Calculated properties

Calculations on Ga incorporated on the In sublattice in orthorhombic In<sub>2</sub>SnO<sub>5</sub> [Cmcm] (on 1 of 8 sublattice sites) with HSE06 yield a computed maximum gap around the Fermi energy of 3.089 eV and a computed occupied-unoccupied gap of 3.089 eV. With mTASK, we obtain for Se incorporated on the Cl sublattice (2-fold site) in tetragonal CsSrCl<sub>3</sub> [P4/mbm] (on 1 of 18 sublattice sites) (remark: doubtful: differences from other cells or methods may come from unequal k-meshes, smearings or other settings) a largest on-site spin moment of 0.555 μ_B. With PBEsol, we obtain for ZrNbSi4 [F222] a volume per atom of 15.2 Å³ per atom. Calculations on neutral N at an interstitial site in tetragonal Zr<sub>3</sub>Co<sub>2</sub>Zn [P4/mmm] (periodic cell with 24 atoms) with TM yield an average DOS within approximately ±0.4 eV of the Fermi level of 0.883 states/eV per atom. With HSE06, we obtain for cubic Li<sub>4</sub>V<sub>4</sub>Os<sub>4</sub>Sn<sub>3</sub>Pb [P-43m] an E<sub>form</sub> of -0.23 eV per atom. When LiNbO3 (R3c) is measured, the optical gap is 3.8 eV (single crystal, onset of fundamental absorption, approximate). Calculations on rhombohedral LiNbO<sub>3</sub> [R3c] with HSE06 yield a computed maximum gap around the Fermi energy of 5.046 eV and a computed occupied-unoccupied gap of 5.046 eV. With r²SCAN+rVV10, we obtain for Zn substituting for Au (site 2 of 2) in ScAuO3 [Cmmm] (1 in 6) a net spin magnetization integrated over the cell of 1 μ_B and a largest on-site spin moment of 0.188 μ_B. Calculations on the (100) surface of Mg2Ag2In [P4/mbm] (7.5 Å film) with r²SCAN+SOC yield a surface energy γ of 0.88 J/m^2.